DFT results

compound & system & theory & B-Br distance (bond that the reaction breaks) [Å] & B-Br Mayer bond order (bond that the reaction breaks) & H-N distance (bond that the reaction breaks) [Å] & H-N Mayer bond order (bond that the reaction breaks) & B-N distance (bond that the reaction forms) [Å] & B-N Mayer bond order (bond that the reaction forms) \\
\hline
reactant complex (RC) of the protolysis BBr3(g) + (CH3)2NNH2(g) → BBr2NHN(CH3)2(g) + HBr(g) & singlet & ωB97X-D3(BJ) & 2.00 & 1.13 & 1.02 & 0.96 & 1.64 & 0.89 \\